CoNiS2 in P-4m2, uniaxial strain ε = +1.5% along [100] | rVV10+SOC | calculated band gap 0.00 eV
InPt2Zn in Pmm2, +0.5% isotropic strain within the (010) plane | DFT-HSE06 | near-Fermi-level density of states (DOS, window half-width ≈ 0.2 eV) 0.225 states/eV per atom | average Fermi velocity 12.64 10⁵ m/s | strain-induced change in total energy 0.605 meV/atom | average in-plane normal stress (+ tensile, − compressive) 1.302 GPa
alpha-Sr2VO4 in I4/mmm, +2.4% biaxial strain in the (100) plane | AM05 | net magnetization 0.12 μB per atom
NbWS4 in C2/m | rVV10 | average volume per atom 19.1 A^3/atom
PtRh in P4/mmm | MS-PBEl | average volume per atom 14.3 A^3/atom
fluorite-type SnO2 in Fm-3m | SCAN | heat of formation -1.68 eV atom⁻¹ [lab value: SnO2 (tetragonal, P42/mnm): formation enthalpy = -577.6 kJ/mol (298.15 K)]
HfTaAg in P4/nmm | AM05 | average volume per atom 18.3 A^3/atom
SnPd in Cmcm | DFT (LDA) | near-Fermi-level density of states (DOS, window half-width ≈ 0.2 eV) 0.373 states/eV per atom | average Fermi velocity 7.678 10⁵ m/s